Calculated properties

Formula & Symmetry & Theory & Result \\
\hline
IrLa$_{4}$ & No. 141 & r2SCAN & log moment slope with log volume 1.45; hydrostatic bulk modulus 35.2 GPa \\
ZrPu$_{3}$Na$_{4}$S$_{8}$ & No. 166 & r2SCAN & net magnetic moment 1.0 μB/atom \\
Pt$_{2}$Rh & No. 164 & r2SCAN & states at the Fermi level per eV per atom of its element (Rh 4d) 1.37; states at the Fermi level per eV per atom of its element (Pt 5d) 0.97 \\
Co$_{4}$Zr$_{3}$Mg & No. 166 & r2SCAN & net magnetic moment 0.3 μB/atom \\
Rh$_{2}$FeHf$_{3}$ & No. 123 & r2SCAN & bulk modulus 173 GPa \\
ZnPdRhTi & No. 216 & r2SCAN & absorption of a small sphere in water (400 to 700 nm) 11 μm²/μm³; absorption of a small sphere in water (700 to 1350 nm) 6.1 μm²/μm³ \\
CrPO$_{4}$F & No. 15 & r2SCAN+U & magnetisation 0.29 T \\
Pt$_{4}$YSr & No. 216 & r2SCAN & electrons per atom (filled shells, Y 4d) 2.0; band centre from the Fermi level (filled shells, Y 4d) -3.00 eV; electrons per atom (filled shells, Pt 5d) 9.1; band centre from the Fermi level (filled shells, Pt 5d) -3.38 eV \\
ordered Sr$_{3}$As$_{1.5}$P$_{0.5}$ & No. 14 & r2SCAN+rVV10 shifted to the HSE06 gap & refractive index at 589 nm (at 12° from a) 3.21; refractive index at 589 nm (at 47° from c) 3.33; refractive index at 589 nm (along b) 3.46 \\
IrLa$_{4}$SeS$_{2}$ & No. 10 & r2SCAN+rVV10 & bulk modulus 74 GPa \\
CaPd4InSn2 & R-3m & r2SCAN & states at the Fermi level 0.33 per eV per atom \\
RhPbTlF$_{6}$ & No. 163 & r2SCAN & distance to the next valence band 0.00 eV \\
AuPt$_{2}$Sc & No. 139 & r2SCAN & resistivity times mean free path along worst axis 16.9 ×10⁻¹⁶ Ω m² \\
Au$_{12}$Pd$_{5}$Ca$_{2}$ & No. 166 & r2SCAN & electrons per atom (filled shells, Pd 4d) 9.5; band centre from the Fermi level (filled shells, Pd 4d) -2.27 eV; electrons per atom (filled shells, Au 5d) 9.8; band centre from the Fermi level (filled shells, Au 5d) -4.29 eV \\
GaAg$_{2}$SrGe & No. 107 & r2SCAN & formation energy -0.4 eV/atom \\
V4O3F9 & P1 & HSE06 & calculated least direct gap 2.36 eV \\